Simulation summary

We ran PBEsol on polar orthorhombic (Pca21) Hf0.5Zr0.5O2 with Fe on 18.8% of the cation sites and compensating vacancies on 4.69% of the O sites (stress-free, one quasi-random Hf13Zr13Fe6O61 cell, uniform polarization reversal with oxygen crossing the cation planes, through Pbcm) (remark: not checked against measurements; an electronic state is unsure) and found that its energy barrier to polarisation reversal, ΔE_b is 129.0 meV per formula unit, its reaction energy of polarization switching, E_final − E_initial, without dopant rearrangement is 32.8 meV per formula unit and its ½ΔP on switching, c-axis component is 72.9 μC/cm².

When polar o-Hf₀.₅Zr₀.₅O₂ with 3.12% of the cations replaced by Pb and 1.56% of the O sites left vacant as compensation (stress-free, one quasi-random Zr16Hf15PbO63 cell, lowest unconstrained path found for polarization reversal in 32 formula units) is calculated with LDA (remark: not checked against measurements; the saddle is unconfirmed), the energy barrier to polarisation reversal, ΔE_b is 40.0 meV per formula unit.

When wurtzite-type AlN with magnesium substituted on 25% and zirconium on 25% of the cation sites (stress-free, one quasi-random Al24Mg12Zr12N48 cell, lowest unconstrained path found for polarization reversal in 48 formula units) is calculated with r²SCAN (remark: not checked against measurements), the energy barrier to polarisation reversal, ΔE_b is 46.1 meV per formula unit.

When polar orthorhombic (Pca21) ZrO2 with La on 6.25% of the cation sites and compensating vacancies on 1.56% of the O sites, with the dopants filling adjacent cation planes in turn, normal to the polar phase's c axis (stress-free, Zr30La2O63 cell, lowest unconstrained path found for polarization reversal in 32 formula units) is calculated with LDA (remark: not checked against measurements), the energy barrier to polarisation reversal, ΔE_b is 19.1 meV per formula unit.

We ran PBEsol on ZrO₂ in the polar orthorhombic Pca2_1 structure doped with Si at 6.25% of cation sites and containing uncompensated O vacancies at 1.56% of O sites (stress-free, one quasi-random Zr30Si2O63 cell, uniform polarization reversal with oxygen crossing the cation planes, through Pbcm) (remark: not checked against measurements) and found that its energy barrier to polarisation reversal, ΔE_b is 149.2 meV per formula unit, its reaction energy of polarization switching, E_final − E_initial, without dopant rearrangement is 19.1 meV per formula unit and its ½ΔP on switching, c-axis component is 75.6 μC/cm².

When wurtzite ZnO with Mg on 33.3% of the cation sites ((0001) film at 0% biaxial strain, one quasi-random Zn32Mg16O48 cell, lowest unconstrained path found for polarization reversal in 48 formula units) is calculated with HSE06 on r2SCAN+rVV10 geometries (remark: not checked against measurements), the energy barrier to polarisation reversal, ΔE_b is 52.3 meV per formula unit.

When ferroelectric Pca21-phase Hf₀.₂₅Zr₀.₇₅O₂ with uncompensated V_O (3.12% of O sites) (stress-free, one quasi-random Zr24Hf8O62 cell, uniform polarization reversal through the tetragonal structure) is calculated with r2SCAN+rVV10 (remark: not checked against measurements), the energy barrier to polarisation reversal, ΔE_b is 52.6 meV per formula unit, the reaction energy of polarization switching, E_final − E_initial, without dopant rearrangement is 0.9 meV per formula unit and the ½ΔP on switching, c-axis component is 55.6 μC/cm².

We ran r2SCAN+rVV10 on wurtzite AlN alloyed with Sc at 25% of cation sites, with Sc filling contiguous (0001) planes in turn (stress-free, Al36Sc12N48 cell, lowest unconstrained path found for polarization reversal in 48 formula units) (remark: not checked against measurements) and found that its energy barrier to polarisation reversal, ΔE_b is 69.1 meV per formula unit.